Simulation summary

formula & symmetry & case & functional & remark & result \\
\hline
PtRuNi2Si2 & P4mm & - & SCAN & doubtful: it includes the strain energy of another functional's geometry & formation energy -0.61 eV per atom \\
magnesium tin oxide MgSnO$_{3}$ & Pnma, orthorhombic & - & MACE-MPA-0 (machine-learned potential) & without LO-TO splitting & highest zone-center phonon frequency 687 cm⁻¹ \\
SnW$_{2}$S$_{4}$Se$_{2}$ & P3m1, trigonal & - & r2SCAN+rVV10 & - & density of states within about 0.2 eV of the Fermi level 0.170 states/eV per atom \\
intermetallic Rh$_{5}$Cu & P4/mmm, tetragonal & at 4 GPa & r²SCAN & - & lowest optical phonon at the zone centre (negative if imaginary) 94.23 cm⁻¹ \\
In3Ga3NAs5 & Pmm2 & - & r²SCAN & - & density 5.625 g/cm³; mean distance to the nearest neighbour 2.373 Å; lattice constant a 4.007 Å; lattice constant b 12.22 Å; lattice constant c 5.681 Å; mean distance from the N site to its 4 nearest neighbours 2.214 Å \\
magnesium lutetium tin oxide MgLu$_{2}$SnO$_{6}$ & R$\bar{3}$, rhombohedral & - & HSE06 & doubtful & hole mass (harmonic mean over directions) 1.787 m_e \\
Rb$_{3}$ClBr$_{2}$ & P$\bar{3}$m1, trigonal & - & PBEsol & - & elastic constant C13 11.90 GPa; elastic constant C33 20.55 GPa; elastic constant C44 11.73 GPa; Poisson's ratio (Hill average) 0.286; longitudinal speed of sound in a polycrystal 2.748 km/s; transverse speed of sound in a polycrystal 1.505 km/s \\
Ta2GaC MAX phase & P63/mmc & -2.4% biaxial strain in the (0001) plane & PBEsol & - & density of states within about 0.2 eV of the Fermi level 0.354 states/eV per atom; energy relative to the unstrained cell 16.76 meV/atom; mean in-plane stress, positive in tension -8.468 GPa \\